{"compound": "ZrHf4C5", "space_group": "R-3m", "system": "under biaxial strain of -1.5% in the (0001) plane", "method": "PBEsol", "(0001) out-of-plane strain [%]": 0.860}
{"compound": "Ga6AsN5", "space_group": "P31m", "system": "under biaxial strain of +2.4% in the (0001) plane", "method": "PBEsol", "(0001) out-of-plane strain [%]": -1.168}
{"compound": "VMo3Te8", "space_group": "P-6m2", "system": "under biaxial strain of +3% in the (0001) plane", "method": "rev-vdW-DF2", "(0001) out-of-plane strain [%]": -1.935}
{"compound": "RhHfGe", "space_group": "P-62m", "system": "under biaxial strain of +2% in the (0001) plane", "method": "r2SCAN", "(0001) out-of-plane strain [%]": -2.482}
{"compound": "Ga2W3Hf3", "space_group": "R32", "system": "under biaxial strain of +1.5% in the (0001) plane", "method": "PBE", "(0001) out-of-plane strain [%]": -1.627}
{"compound": "GaAlAs2", "space_group": "P3m1", "system": "+3% biaxial strain in the (0001) plane", "method": "PBEsol", "(0001) out-of-plane strain [%]": -1.259}
{"compound": "SnSi7C4Ge4", "space_group": "P3m1", "system": "under biaxial strain of +0.8% in the (0001) plane", "method": "PBEsol", "(0001) out-of-plane strain [%]": -0.368}
{"compound": "α-quartz SiO2", "space_group": "P3_121", "system": "under biaxial strain of +0.75% in the (0001) plane", "method": "PBEsol", "(0001) out-of-plane strain [%]": -0.082}
{"compound": "ZnMgSe2", "space_group": "P6_3mc", "system": "under biaxial strain of +3.6% in the (0001) plane", "method": "LDA", "(0001) out-of-plane strain [%]": -2.831}
{"compound": "CrMo2Ta3N6", "space_group": "P3m1", "system": "under biaxial strain of +0.5% in the (0001) plane", "method": "PBEsol", "(0001) out-of-plane strain [%]": -0.231}
{"compound": "Zn3Mg2O5", "space_group": "R3m", "system": "under biaxial strain of +2.4% in the (0001) plane", "method": "PBEsol", "(0001) out-of-plane strain [%]": -1.781}
{"compound": "ZnHgS2", "space_group": "P3m1", "system": "under biaxial strain of -1% in the (0001) plane", "method": "LDA", "(0001) out-of-plane strain [%]": 0.791}
{"compound": "Si5Ge3Sn2", "space_group": "R3m", "system": "+0.75% biaxial strain in the (0001) plane", "method": "PBE", "(0001) out-of-plane strain [%]": -0.319}
{"compound": "rhombohedral TiBaO3", "system": "under biaxial strain of +1.6% in the (0001) plane", "method": "PBE", "(0001) out-of-plane strain [%]": -0.351}
{"compound": "A-type Y2O3", "space_group": "P-3m1", "system": "under biaxial strain of -0.5% in the (0001) plane", "method": "PBE", "(0001) out-of-plane strain [%]": 0.535}
{"compound": "NbZrHf2S8", "space_group": "P-3m1", "system": "under biaxial strain of -3% in the (0001) plane", "method": "PBE+D3(BJ)", "(0001) out-of-plane strain [%]": 0.907}